Compound; Space group; Theory; Result
orthorhombic Gd₃RuO₇; Cmc2₁; HSE06; computed electronic band gap 2.16 eV
D022 VPt₃; I4/mmm; r²SCAN; "density 17.91 g cm⁻³; energy relative to competing phases 5 meV/atom; cohesive energy (E_coh) 5.92 eV atom⁻¹; DOS at EF 0.72 per eV per atom"